Computed values

At the SCAN level, SrMg2Ir4Si4 in I-42m (-2% uniaxial strain along [100]) shows a theoretical band gap of 0.00 eV.

At the TPSS level, LaKSeTe in R3m, #160 shows a theoretical band gap of 1.87 eV.

According to HSE06 hybrid DFT, Cd<sub>3</sub>STe<sub>2</sub> in Imm2, #44 has a theoretical band gap of 1.14 eV.

At the r2SCAN0 level, Ba<sub>2</sub>CuSi<sub>2</sub>O<sub>7</sub> in P-42<sub>1</sub>m, #113 (pressure: 2 GPa) shows a theoretical band gap of 5.18 eV.

According to DD-RSH-CAM, ScAl<sub>6</sub>GaN<sub>8</sub> in P3m1, #156 has a theoretical band gap of 4.87 eV.

At the HSE06+D3 level, C<sub>4</sub>H<sub>6</sub>O<sub>2</sub>S<sub>2</sub> in P-1, #2 shows a theoretical band gap of 3.86 eV.

According to HSE06 hybrid DFT, 2H-WTe2 in P63/mmc (at 2 GPa) has a theoretical band gap of 1.09 eV. Experimentally, WTe2 (1T', 6-layer polytype) has a band gap of 0.06 eV (quantum spin Hall monolayer on bilayer graphene/6H-SiC, ARPES).

At the r2SCAN+D3(BJ) level, N<sub>3</sub>Cl in Cmc2<sub>1</sub>, #36 shows a theoretical band gap of 2.47 eV.

At the DFT (PBEsol) level, Hg<sub>2</sub>Be<sub>3</sub>Se<sub>5</sub> in R3m, #160 shows a theoretical band gap of 0.00 eV.

According to HSE06 hybrid DFT, Ba<sub>3</sub>Al<sub>2</sub>O<sub>6</sub> in I4/mmm, #139 has a theoretical band gap of 3.07 eV.

According to DFT-LDA, beta-W (under uniaxial strain of -1.5% in the [110] direction, other dimensions fixed) has a theoretical band gap of 0.00 eV. In experiments on unstrained W (β, Pm-3n), the band gap is 0 eV (a metal, no gap).

At the HSE06 hybrid DFT level, KPF<sub>6</sub> in R-3, #148 (under +5.4% shear between [0001] and [11-20]) shows a theoretical band gap of 9.73 eV.